Computed values

1. Rb2TlKH4 in Cmmm, on the lattice of CsRb2KH4: hybrid DFT (HSE06) mean distance to the closest neighbouring atom 3.005 angstrom, mean Tl-site bond distance (CN = 6) 3.009 angstrom
2. cristobalite-type PNO in I212121, no. 24, +2% biaxial (010) strain at constant perpendicular cell length: DFT (r2SCAN) mean distance to the closest neighbouring atom 1.572 angstrom, shortest bond length from O to its first coordination sphere 1.599 angstrom, first-shell O bond distance (max.) 1.599 angstrom
3. Y2C electride, +1.6% biaxial (0001) strain at constant perpendicular cell length: DFT (r2SCAN) mean distance to the closest neighbouring atom 2.510 angstrom, shortest bond length from C to its first coordination sphere 2.510 angstrom, first-shell C bond distance (max.) 2.510 angstrom
4. B3 BeSe, strained +1.12% in shear between [001] and [110]: DFT (r2SCAN) mean distance to the closest neighbouring atom 2.231 angstrom, shortest bond length from Se to its first coordination sphere 2.231 angstrom, first-shell Se bond distance (max.) 2.244 angstrom